{"formula": "perovskite-type YRh₃B(111) slab", "xc": "r2SCAN", "surface formation energy [J m-2]": 2.22}
{"formula": "La2Si3O9", "sg": "P63/m", "case": "(11-20) surface", "xc": "r2SCAN", "surface formation energy [J m-2]": 1.07}
{"formula": "CdZn₂S₃(110) slab", "sg": "Cmc2₁, #36", "xc": "r2SCAN", "surface formation energy [J m-2]": 0.47}
{"formula": "Ca₂Bi₂O₅(011̄) slab", "sg": "P1̄, #2", "xc": "r2SCAN", "surface formation energy [J m-2]": 0.40}
{"formula": "Rh₂CuZn₃(100) slab", "sg": "Cmmm, #65", "xc": "r²SCAN+rVV10", "surface formation energy [J m-2]": 2.07}
{"formula": "CrGeO2", "sg": "R-3m", "case": "(100) surface", "xc": "r2SCAN", "surface formation energy [J m-2]": 1.12}
{"formula": "HgCdAsI(001) slab", "sg": "Pmma, #51", "xc": "r²SCAN+rVV10", "surface formation energy [J m-2]": 0.18}
{"formula": "ErIrP(112) slab", "sg": "I4₁md, #109", "xc": "r2SCAN", "surface formation energy [J m-2]": 1.36}